First-principles data

ordered Mg0.5Zn0.5O (space group #156) was studied in DFT (PBEsol), where its ΔE_f equals -2.1 eV/atom.
Cu2CoZr2F14 (space group C2/m) was studied in PBE+U, where its ΔE_f equals -3.1 eV/atom.
Within MACE-MPA-0+D3(BJ) (machine-learned potential), TaNbSe5 (space group #31) is found to have a ΔE_f of -0.4 eV/atom.
CuGaF4 (space group #166) was studied in DFT (PBE), where its ΔE_f equals -1.8 eV/atom.
CaCdI4 (space group #10) was studied in PBE+D4, where its ΔE_f equals -1.4 eV/atom.
ordered NbAs0.25P0.75 (space group #1) was studied in PET-MAD-S 1.6 (machine-learned potential), where its ΔE_f equals -1.0 eV/atom.
cubic Ti2C was studied in RPBE (remark: doubtful: it includes the strain energy of another functional's geometry), where its ΔE_f equals -0.7 eV/atom.
PbGa4Te7 (space group #164) was studied in PBE+D3 (remark: doubtful: it includes the strain energy of another functional's geometry), where its ΔE_f equals -0.2 eV/atom.